Calculated properties

## ordered Hf0.5Ti0.5Ge (No. 38)
DFT (PBE) results
density of states N(E) averaged over approximately EF ± 0.2 eV: 0.476 states/eV per atom
⟨vF⟩: 4.106 10⁵ m/s

## Heusler AlFe2Mn
DFT (PBEsol) results
remark: not the ground state; doubtful
density of states N(E) averaged over approximately EF ± 0.2 eV: 0.448 states/eV per atom
spin polarization near the Fermi level: 82.11 %

## Br4Cs3La3Si2 (No. 9)
PBE+D3(BJ) results
hole effective mass mh* harmonically averaged over directions: 1.953 m_e

## WNbS4 (P-3m1)
PBE+D3(BJ) results
V/N: 18 A^3/atom

## MoRu (P-6m2), +2% uniaxial strain along [11-20], other dimensions held
DFT (PBEsol) results
avg. NN distance rNN: 2.719 Å
shortest Mo–neighbor distance in the first coordination shell: 2.719 Å
distance from Mo to its farthest first-shell neighbor: 2.795 Å

## Cd2STe2Zn (No. 44), +2% biaxial strain parallel to (001), zero out-of-plane strain
Stillinger-Weber (force field) results
total energy per atom referenced to zero strain: 7.835 meV per atom
mean in-plane stress (negative in compression): 2.138 GPa

## ordered NiGe0.5Si0.5 (No. 31), under biaxial strain of +2% in the (001) plane
DFT (PBEsol) results
density of states N(E) averaged over approximately EF ± 0.2 eV: 0.268 states/eV per atom
mean in-plane stress (negative in compression): 4.945 GPa

## Mo2N5Ti2Zr (No. 12)
DFT (r2SCAN) results
V/N: 10 A^3/atom

## PbSi5 (No. 156), under uniaxial strain of -1.2% in the [0001] direction
DFT (PBE) results
density of states N(E) averaged over approximately EF ± 0.2 eV: 0.136 states/eV per atom

## ordered In0.8Al0.2P0.2Sb0.8 (No. 99)
DFT-LDA results
density of states N(E) averaged over approximately EF ± 0.2 eV: 0.459 states/eV per atom

## KLaO6Ti2 (No. 38), +3% uniaxial deformation along [100], cell otherwise fixed
DFT (PBEsol) results
remark: doubtful
conduction-band effective mass: 0.67 m_e

## WTaCo6 (P-6m2)
DFT (PBEsol) results
density of states N(E) averaged over approximately EF ± 0.2 eV: 0.959 states/eV per atom
largest local spin magnetic moment μ_spin: 0.000 μ_B

## AsGa6P5 (No. 156), applied [0001]–[1-100] shear of +6.75%
DFT (r2SCAN) results
total (electronic + ionic) dielectric constant: 12

## I2PRb5 (No. 123), at a pressure of 0.5 GPa
PBE0@PBE results
calculated Eg (direct): 2.139 eV

## ordered Ga0.5Al0.5N (No. 166), under biaxial strain of +2% in the (0001) plane
DFT (PBEsol) results
remark: without LO-TO splitting
ω_max(Γ): 655 cm-1

## InGaAlSb3 (Imm2), +1% biaxial strain in the (100) plane
DFT (PBE) results
total energy per atom referenced to zero strain: 1.521 meV per atom
mean in-plane stress (negative in compression): 0.825 GPa

## 21R-CSi, under uniaxial strain of -0.75% in the [1-100] direction
PET-MAD-S 1.6 (machine-learned potential) results
total energy per atom referenced to zero strain: 0.773 meV per atom
σ (uniaxial, tension positive): -3.207 GPa

## B4N3P (Imm2)
PET-OMAD-S (machine-learned potential) results
remark: doubtful: it includes the strain energy of another functional's geometry
E_form: -0.6 eV per atom

## AlCuMo3Nb3 (No. 146), applied [11-20]–[0001] shear of +3.6%
DFT (PBEsol) results
density of states N(E) averaged over approximately EF ± 0.2 eV: 1.022 states/eV per atom
total energy per atom referenced to zero strain: 6.467 meV per atom
shear stress τ: 3.719 GPa

## Bi8InLiTe14 (No. 10), under uniaxial strain of -4.5% in the [010] direction
PET-OMat-S+D3(BJ) (machine-learned potential) results
V/N: 32 A^3/atom

## IrPd (No. 166), under biaxial strain of +2.4% in the (0001) plane
DFT (PBEsol) results
remark: doubtful: the average over energy may be far from the value at the Fermi level itself, and can even change the other way
density of states N(E) averaged over approximately EF ± 0.2 eV: 1.206 states/eV per atom

## Si3As4 (P63/m)
DFT (PBE) results
remark: doubtful
arithmetic mean of the Voigt and Reuss shear moduli: 16.60 GPa
Hill-averaged Young's modulus: 44.99 GPa
elastic tensor component C11: 77.11 GPa
elastic tensor component C12: 39.24 GPa
elastic tensor component C13: 35.04 GPa
elastic tensor component C33: 95.28 GPa

## ordered Ba0.5Ca0.5TiO3 (No. 123), under biaxial strain of +0.5% in the (001) plane
rigid-ion Morse (force field) results
frequency of the lowest Γ-point optical mode (negative values denote imaginary frequencies): 97.51 cm-1

## GeSc2Se2Te2 (No. 44)
DFT (PBE) results
remark: doubtful: so small a gap may close between the k-points
calculated band gap: 0.0 eV